Compound & Symmetry & System & Theory & Remark & Result \\
\hline
(113)[1-10] symmetric tilt grain boundary in C11b WSi2 & - & - & PBEsol + Landauer transport & the same calculation in r2SCAN missed its lab check on pure metals' clean boundaries; sensitive to the cell, as the crystal has few channels & RA 20.6 fΩ m²; electron reflection coefficient R (mean) 77.3 %; ballistic Landauer conductance per unit area 0.03744 ×10¹⁵ S/m² \\
loss of OH⁺ from gaseous ZrF2(OH)⁺ to leave neutral ZrF2 & - & - & ωB97M-V//ωB97X-D3(BJ) & not checked against measurements; a ground state's spin is unsure & dissociation energy at 0 K 11.42 eV \\
TiO2 in the rutile structure with Ti partially replaced by Be and W (1 and 1, respectively, in 8 formula units) & - & relaxed to zero stress, lowest-energy configuration sampled, SG P1 & r2SCAN+rVV10 & not checked against measurements; the rutile cell is partly reconstructed & O character of the VBM 0.97; Ti character of the CBM 0.71; W character of the CBM 0.22; O character of the CBM 0.07 \\
amorphous 5:1:3 indium-gallium-zinc oxide & - & In atom (bonded to 5 O; 3.89 Å from the defect) at an O vacancy holding one H (charge -1; as H on metal; the missing O was bonded to 1 Ga and 2 Zn; nearest metals In at 1.6 Å, In at 1.8 Å, Zn at 1.9 Å, Zn at 3.5 Å and In at 3.6 Å) & DFT (r2SCAN) & such values missed their lab check, which had only other elements; a learned potential made the glass; it may ionize in a larger cell; metals trap two of the electrons, and in HSE06 such forms are almost never as stable as charge +1 & ¹¹⁵In quadrupolar coupling constant C_Q -190 MHz; EFG asymmetry parameter η 0.71 \\
amorphous 1:3:6 indium-gallium-zinc oxide & - & O atom (neighbours Zn at 1.91 Å (which has 4 O), Zn at 1.92 Å (4 O), Zn at 2.02 Å (4 O), Zn at 2.16 Å (4 O); 2.51 Å from the defect) at an O vacancy holding two H (charge 0; as two H on metals; the missing O was bonded to 1 Ga and 3 Zn; nearest metals Ga at 1.9 Å, Zn at 2.0 Å, Zn at 2.0 Å, Zn at 2.3 Å and Ga at 3.4 Å) & HSE06 ΔSCF on r2SCAN geometries & not checked against measurements; a learned potential made the glass & O 1s chemical shift in binding energy, referenced to the average of all O sites in the defect-free film -0.62 eV \\
Mo(CCHCHCHCH)(CH2CHCH2)(CO)2 (with cyclic CCHCHCHCH) adsorbed on the Mo(111) slab & - & - & rev-vdW-DF2 & some starts fell apart, so it may be short-lived & q_Bader(ads) -3.00 e; adsorption-induced work function change at a coverage of one adsorbate per 1.55 nm² -0.28 eV; wavenumber of the stiffest harmonic adsorbate mode 3136 1/cm \\
Mg-segregated Cu(111)/Ti(0001) coincidence interface & - & interfacial solute density of one atom per 0.66 nm², 4:3 surface cells in coincidence at 30°, titanium layer strained by -0.6% and -0.6% & RPBE & the same calculation in r2SCAN missed its lab check; an idealized interface, with no sites tried inside the Ti; the conductor would break within itself first & free-surface minus interface segregation energy per solute atom (Rice-Wang, negative = embrittling), with the solute on the Cu fracture surface -0.31 eV \\
wurtzite Al0.67Sc0.33N with Y on 16.7% of the cation sites & - & (0001) film at -1% biaxial strain, one quasi-random Al24Sc16Y8N48 cell & DFT-LDA & not checked against measurements & a-axis lattice parameter 3.358 Å; c lattice parameter 4.970 Å \\
TiN(111), with a full layer of O in the places of the next N, and H on one O in three & - & F atom (in F2N; bonded to N; accepting an H bond from O) of reacted NF3 (split into F2N (on Ti) and F (on Ti)), coverage 1.08 per nm² & PBEsol ΔSCF on r2SCAN+rVV10 geometries & not checked against measurements; an idealized termination; other products may be lower & F 1s CLS vs. N-bonded F in gas-phase NF3 (WF of the adsorbate-free surface added) -4.80 eV \\
hydroxylated α-cristobalite SiO2(101) (single silanols, 4.9 OH/nm²) & - & band of the twist of SiH2 bonded to I and O (mixed with the rock of SiH2 bonded to I and O; one mode per cell) at the reacting site after the step O-H* + SiH2I2 → O-SiH2I* + HI, A_cell = 1.6 nm² & DFT (PBEsol) & not checked against measurements; the product may have lower forms; rough, from few k-points & IR intensity per cell summed over both in-plane directions 9.7 km/mol \\
bare buckled-dimer Si(100), p(2×2) cell, following fluorine adsorption to 8.5 × 10¹⁴ cm⁻² & - & reaction F(g) → F(surface), A = 1.18 nm² per surface cell & r2SCAN+rVV10 & this method missed its lab check on metals; a rebuilt layer, which a real surface needn't reach & mean energy of reaction for building up this coverage from zero -5.61 eV \\
gaseous SnH2Me2 & - & name: dihydridodimethyltin & B2GP-PLYP-D3(BJ)//ωB97X-D3(BJ) & not checked against measurements; the ion is at best metastable & EA_adiab -0.76 eV; anion VDE 0.60 eV \\
abstraction SnCl2(g) + SiH3(g) → SnCl(g) + SiH3Cl(g) & - & - & CCSD(T)//ωB97X-D3(BJ) & the same calculation in ωB97M-V missed its lab check on activation energies; its basis overbinds saddles with such heavy atoms, so the barrier is probably too low & enthalpic barrier at 298 K from infinitely separated reactants along the doublet reaction path -29.7 kJ/mol \\
monoclinic ZrO2 & P21/c & W on Zr's site, net spin 2 μB at charge 0 and 3 μB at charge -1 & DFT (r2SCAN) & the host also self-traps holes; such values missed their lab check & spectral width of the emission at T = 0 K (h⁺ capture, initial q = -1) 0.48 eV \\
monoclinic ZrO2 of space group P21/c doped with Al (12.5% of cation sites) and Ti (6.25% of cation sites), compensated by vacancies on 3.12% of O sites & - & relaxed lattice parameters and positions (zero stress), one Zr26Al4Ti2O62 SQS, no configurational averaging & DFT (r2SCAN) & not checked against measurements & theoretical Eg (counting any defect levels) 3.36 eV \\
Ta & Im-3m & relaxed [111] tensile loading at a fixed hydrostatic pressure of 8 GPa, with the pressurized crystal as the stress and strain reference & DFT (r2SCAN) & past the first instability in r2SCAN & transverse strain ε_[1-10] under an applied tensile strain of 22.5% -6.3 %; transverse strain ε_[1-10] under an applied tensile strain of 25% -6.8 %; transverse strain ε_[1-10] under an applied tensile strain of 27.5% -7.2 %; transverse strain ε_[1-10] under an applied tensile strain of 30% -7.6 %; transverse strain ε_[1-10] under an applied tensile strain of 32.5% -8.1 %; transverse strain ε_[1-10] under an applied tensile strain of 35% -8.5 % \\
Mo3Si (molybdenum silicide) & Pm-3n & free-standing (110) nanofilm (thickness 0.43 nm), atomic layers: 5, termination: Si on both faces & DFT (r2SCAN) & not checked against measurements & excess energy with respect to bulk at 0 K with diamond-cubic silicon as the reference for surplus atoms 0.688 eV per atom; surface energy per nominal area at 0 K (excess atoms referenced to diamond-cubic Si) 1.63 J/m2 \\
gas-phase reaction SbHCl2 → SbCl2 + H & - & - & a collision-limit estimate on r2SCAN-D4//PBE0-D3(BJ) & not checked against measurements & upper limit of log10 k∞ (k∞ in s⁻¹) at 200 °C -11.2; upper limit of log10 k∞ (k∞ in s⁻¹) at 300 °C -6.4; upper limit of log10 k∞ (k∞ in s⁻¹) at 400 °C -3.0 \\
gaseous GeCl3(dmp)⁺ & - & doublet, cation of: trichloro(3-dimethylaminopropyl)germane & ωB97X-D3(BJ) & - & C–Ge–N angle 63 deg; narrowest Cl–Ge–Cl angle 106 deg; largest Cl–Ge–Cl bond angle 110 deg; smallest chlorine–germanium–nitrogen angle 63 deg; largest chlorine–germanium–nitrogen bond angle 163 deg \\
intermediate in the aqueous cleavage of the Si-H bond of SiH(SiH3)2-H (a cluster model of silicon) by HF2⁻ & - & 3 further explicit waters, etchant at 1 mol/L, associative path; at this point: adduct & ωB97M-V/SMD//B3LYP-D4 & - & Si-H Wiberg bond order (bond to the leaving group) 0.91; IAO net charge q(Si) of the central atom 0.48 e; IAO partial charge of the leaving hydrogen atom -0.17 e; Si-F WBO (newly formed bond) 0.26 \\
amorphous In-Ga-Zn oxide (In:Ga:Zn = 1:3:2) & - & Zn atom (bonded to 4 O at 1.98 to 2.12 Å), defect-free, quenched sample 2 & HSE06 on r2SCAN geometries & such values missed their lab check; a learned potential made the glass & ⁶⁷Zn NMR quadrupolar coupling parameter C_Q -21.0 MHz \\
reaction H3PO4 + Si(OH)(OSiH3)3 → Si(OH)(OSiH3)2(OP(O)(OH)2) + SiH3(OH) in aqueous solution & - & in pure water, 1 M undissociated molecules, continuum solvation only & LC-ωPBE-D3(BJ)/SMD//B3LYP-D4 & checked against only a few measurements & change in Gibbs energy on reaction at 25 °C 6.5 kJ/mol \\
Cl occupying the oxygen site in underdense a-InGaZnO4 (ρ = 4.75 g cm⁻³) & - & original O-site coordination: 1 Ga + 2 In at 1.82, 2.06 and 2.11 Å, respectively & HSE06 (relaxed in HSE06) & a learned potential made the glass; not checked against measurements; one site in one model; a lower form of another sort isn't counted & O-vacancy filling reaction energy vs. ½Cl2 (q_empty = 0, q_filled = +1, EF at CBM, favorable below zero) -1.07 eV; O-vacancy filling reaction energy vs. ½Cl2 (q_empty = +2, q_filled = +1, EF at CBM, favorable below zero) -1.67 eV \\
Si3N4 & P63/m & β-Si3N4-type structure, in biaxial tension in (0001), equal strains in the plane, free along its normal & DFT (r2SCAN) & - & M_biaxial (small-strain limit) 594 GPa \\